Computed values

* Ga2Al2Sb2O9 (space group Pbam): r²SCAN rms displacement along one axis at 298 K (Ga) 0.064 Å, rms displacement along one axis at 298 K (Al) 0.064 Å, rms displacement along one axis at 298 K (Sb) 0.068 Å, rms displacement along one axis at 298 K (O) 0.088 Å
* NbAs (space group P-6m2, No. 187): r²SCAN rms displacement along one axis at 298 K (Nb) 0.055 Å, rms displacement along one axis at 298 K (As) 0.060 Å
* Cd<sub>2</sub>ZrF<sub>8</sub>·6H<sub>2</sub>O (space group C2/c, No. 15): r²SCAN+rVV10 rms displacement along one axis at 298 K (Cd) 0.111 Å, rms displacement along one axis at 298 K (Zr) 0.091 Å, rms displacement along one axis at 298 K (O) 0.132 Å, rms displacement along one axis at 298 K (H) 0.176 Å, rms displacement along one axis at 298 K (F) 0.133 Å
* YNi<sub>2</sub>SbO<sub>6</sub> (space group R3, No. 146): r²SCAN+U rms displacement along one axis at 298 K (Y) 0.067 Å, rms displacement along one axis at 298 K (Ni) 0.067 Å, rms displacement along one axis at 298 K (Sb) 0.054 Å, rms displacement along one axis at 298 K (O) 0.074 Å
* alpha-CaAlF<sub>5</sub>: r²SCAN rms displacement along one axis at 298 K (Ca) 0.081 Å, rms displacement along one axis at 298 K (Al) 0.075 Å, rms displacement along one axis at 298 K (F) 0.123 Å
* Sr3Mg2Cu2As4 (space group P-3m1): r²SCAN rms displacement along one axis at 298 K (Sr) 0.092 Å, rms displacement along one axis at 298 K (Mg) 0.094 Å, rms displacement along one axis at 298 K (Cu) 0.101 Å, rms displacement along one axis at 298 K (As) 0.086 Å
* Sr<sub>4</sub>Zr<sub>3</sub>TiO<sub>12</sub> (space group P-1, No. 2): r²SCAN rms displacement along one axis at 298 K (Sr) 0.092 Å, rms displacement along one axis at 298 K (Zr) 0.060 Å, rms displacement along one axis at 298 K (Ti) 0.073 Å, rms displacement along one axis at 298 K (O) 0.094 Å
* AuRhO<sub>2</sub> (space group P6<sub>3</sub>/mmc, No. 194): r²SCAN rms displacement along one axis at 298 K (Au) 0.078 Å, rms displacement along one axis at 298 K (Rh) 0.055 Å, rms displacement along one axis at 298 K (O) 0.069 Å
* double perovskite LiLa<sub>2</sub>OsO<sub>6</sub>: r²SCAN rms displacement along one axis at 298 K (Li) 0.119 Å, rms displacement along one axis at 298 K (La) 0.079 Å, rms displacement along one axis at 298 K (Os) 0.061 Å, rms displacement along one axis at 298 K (O) 0.088 Å
* CrPS<sub>4</sub> (space group C2/m, No. 12): r²SCAN+rVV10 rms displacement along one axis at 298 K (Cr) 0.091 Å, rms displacement along one axis at 298 K (P) 0.092 Å, rms displacement along one axis at 298 K (S) 0.104 Å
* CaAl<sub>2</sub>O(BO<sub>3</sub>)<sub>2</sub> (space group R-3c, No. 167): r²SCAN rms displacement along one axis at 298 K (Ca) 0.088 Å, rms displacement along one axis at 298 K (Al) 0.077 Å, rms displacement along one axis at 298 K (B) 0.081 Å, rms displacement along one axis at 298 K (O) 0.104 Å
* Ba2MgSb2 (space group Ibam): r²SCAN+rVV10 rms displacement along one axis at 298 K (Ba) 0.124 Å, rms displacement along one axis at 298 K (Mg) 0.117 Å, rms displacement along one axis at 298 K (Sb) 0.116 Å